Computed values

Crystal	Space group	Functional	Result
Pd7ZrAs2	I4/mmm	r2SCAN meta-GGA	nearest neighbours (Pd–As) 2.53 Å; nearest neighbours (Pd–Pd) 2.83 Å; nearest neighbours (Zr–Pd) 2.83 Å
Fe7Hf2	C2/m	r2SCAN meta-GGA	nearest neighbours (Fe–Fe) 2.41 Å; nearest neighbours (Hf–Fe) 2.83 Å
AgMnF4·4H2O	P21/m	r2SCAN+U+rVV10	nearest neighbours (O–H) 0.98 Å; nearest neighbours (H–F) 1.48 Å; nearest neighbours (Mn–O) 1.91 Å; nearest neighbours (Ag–O) 2.40 Å
AuPd12Fe3	P4/mmm	r2SCAN meta-GGA	nearest neighbours (Fe–Pd) 2.67 Å; nearest neighbours (Pd–Pd) 2.71 Å; nearest neighbours (Pd–Au) 2.75 Å
Zn6AuAg3	P21/m	r2SCAN meta-GGA	nearest neighbours (Ag–Zn) 2.70 Å; nearest neighbours (Au–Zn) 2.70 Å; nearest neighbours (Zn–Zn) 2.72 Å
KGe5Br11	C2/m	r2SCAN+rVV10	nearest neighbours (Ge–Br) 2.58 Å; nearest neighbours (K–Br) 3.34 Å
In2SrBaGe2	P-3m1	r2SCAN meta-GGA	nearest neighbours (In–Ge) 2.70 Å; nearest neighbours (Sr–Ge) 3.32 Å; nearest neighbours (Ba–In) 3.54 Å
Ho2NdK3S6	C2/m	r2SCAN+rVV10	nearest neighbours (Ho–S) 2.75 Å; nearest neighbours (Nd–S) 2.84 Å; nearest neighbours (K–S) 3.12 Å